DFT results

| Crystal | Space group | Functional | Result |
|---|---|---|---|
| Ba2NdRuO6 | #12 | DFT (r2SCAN) | density of states effective mass for electrons 1.6 m_e; effective density of states at the conduction band edge at 300 K 4.9e+19 cm^-3; CB1–CB2 separation within the CBM spin channel 0.45 eV; hole effective mass 3.5 m_e; DOS effective mass m*_DOS (holes) 4.4 m_e; valence-band effective DOS at 300 K 2.3e+20 cm^-3 |
| BaPtF6 | #166 | DFT (r2SCAN) | density of states effective mass for electrons 8.7 m_e; effective density of states at the conduction band edge at 300 K 6.5e+20 cm^-3; gap to the next-higher conduction band 0.00 eV; hole effective mass 9.8 m_e; DOS effective mass m*_DOS (holes) 18 m_e; valence-band effective DOS at 300 K 1.9e+21 cm^-3 |
| Hf3Ni4As4 | #121 | DFT (r2SCAN) | density of states effective mass for electrons 0.75 m_e; effective density of states at the conduction band edge at 300 K 1.6e+19 cm^-3; gap to the next-higher conduction band 0.09 eV; hole effective mass 0.68 m_e; DOS effective mass m*_DOS (holes) 1.7 m_e; valence-band effective DOS at 300 K 5.5e+19 cm^-3 |
| RbWCl6 | #15 | r²SCAN+U+rVV10 | density of states effective mass for electrons 7.7 m_e; effective density of states at the conduction band edge at 300 K 5.4e+20 cm^-3; CB1–CB2 separation within the CBM spin channel 0.02 eV; hole effective mass 7.2 m_e; DOS effective mass m*_DOS (holes) 7.5 m_e; valence-band effective DOS at 300 K 5.2e+20 cm^-3 |
| MnAl2SeS3 | P1 | DFT (r2SCAN) | density of states effective mass for electrons 1.6 m_e; effective density of states at the conduction band edge at 300 K 5.2e+19 cm^-3; CB1–CB2 separation within the CBM spin channel 0.06 eV; hole effective mass 3.8 m_e; DOS effective mass m*_DOS (holes) 5.8 m_e; valence-band effective DOS at 300 K 3.5e+20 cm^-3 |
| C6H6N4 | #14 | r²SCAN+rVV10 | density of states effective mass for electrons 4.1 m_e; effective density of states at the conduction band edge at 300 K 2.1e+20 cm^-3; gap to the next-higher conduction band 0.15 eV; hole effective mass 5.3 m_e; DOS effective mass m*_DOS (holes) 6.5 m_e; valence-band effective DOS at 300 K 4.1e+20 cm^-3 |
| Ag(C2H6N2S)(CN) | #2 | r²SCAN+rVV10 | density of states effective mass for electrons 3.0 m_e; effective density of states at the conduction band edge at 300 K 1.3e+20 cm^-3; gap to the next-higher conduction band 0.26 eV; hole effective mass 1.8 m_e; DOS effective mass m*_DOS (holes) 3.9 m_e; valence-band effective DOS at 300 K 1.9e+20 cm^-3 |
| Li2CaRuF8 | #65 | DFT (r2SCAN) | density of states effective mass for electrons 31 m_e; effective density of states at the conduction band edge at 300 K 4.4e+21 cm^-3; CB1–CB2 separation within the CBM spin channel 0.08 eV; DOS effective mass m*_DOS (holes) 38 m_e; valence-band effective DOS at 300 K 5.8e+21 cm^-3; splitting between the top valence band and the next same-spin band 0.73 eV |
| MgO | #166 | DFT (r2SCAN) | density of states effective mass for electrons 0.49 m_e; effective density of states at the conduction band edge at 300 K 8.7e+18 cm^-3; gap to the next-higher conduction band 0.56 eV; hole effective mass 2.5 m_e; DOS effective mass m*_DOS (holes) 6.7 m_e; valence-band effective DOS at 300 K 4.3e+20 cm^-3 |
| NaLi2VF6 | #146 | r²SCAN+U | density of states effective mass for electrons 29 m_e; effective density of states at the conduction band edge at 300 K 3.8e+21 cm^-3; CB1–CB2 separation within the CBM spin channel 2.19 eV; energy offset to the CBM of the other spin channel 1.25 eV; DOS effective mass m*_DOS (holes) 37 m_e; valence-band effective DOS at 300 K 5.7e+21 cm^-3 |
| MgMnGeO4 | #62 | r²SCAN+U | density of states effective mass for electrons 0.38 m_e; effective density of states at the conduction band edge at 300 K 5.9e+18 cm^-3; CB1–CB2 separation within the CBM spin channel 1.40 eV; hole effective mass 22 m_e; DOS effective mass m*_DOS (holes) 24 m_e; valence-band effective DOS at 300 K 3e+21 cm^-3 |
| NaLiTlCl3 | P21/m | r²SCAN+rVV10 | density of states effective mass for electrons 1.7 m_e; effective density of states at the conduction band edge at 300 K 5.7e+19 cm^-3; gap to the next-higher conduction band 0.00 eV; hole effective mass 1.9 m_e; DOS effective mass m*_DOS (holes) 2.6 m_e; valence-band effective DOS at 300 K 1e+20 cm^-3 |
| Li2PaS3 | C2/m | DFT (r2SCAN) | density of states effective mass for electrons 5.1 m_e; effective density of states at the conduction band edge at 300 K 2.9e+20 cm^-3; CB1–CB2 separation within the CBM spin channel 0.02 eV; DOS effective mass m*_DOS (holes) 28 m_e; valence-band effective DOS at 300 K 3.7e+21 cm^-3; splitting between the top valence band and the next same-spin band 2.22 eV |
| Sn2Ge2O7 | #2 | DFT (r2SCAN) | density of states effective mass for electrons 1.8 m_e; effective density of states at the conduction band edge at 300 K 6.1e+19 cm^-3; gap to the next-higher conduction band 0.25 eV; hole effective mass 12 m_e; DOS effective mass m*_DOS (holes) 11 m_e; valence-band effective DOS at 300 K 9.8e+20 cm^-3 |
| Na2Cr2TiSe6 | #12 | DFT (r2SCAN) | density of states effective mass for electrons 4.0 m_e; effective density of states at the conduction band edge at 300 K 2e+20 cm^-3; CB1–CB2 separation within the CBM spin channel 0.01 eV; energy offset to the CBM of the other spin channel 0.06 eV; hole effective mass 0.94 m_e; DOS effective mass m*_DOS (holes) 1.4 m_e |
| Ba3Zn6Si4TeO20 | #12 | DFT (r2SCAN) | density of states effective mass for electrons 0.45 m_e; effective density of states at the conduction band edge at 300 K 7.5e+18 cm^-3; gap to the next-higher conduction band 1.60 eV; hole effective mass 4.7 m_e; DOS effective mass m*_DOS (holes) 4.5 m_e; valence-band effective DOS at 300 K 2.4e+20 cm^-3 |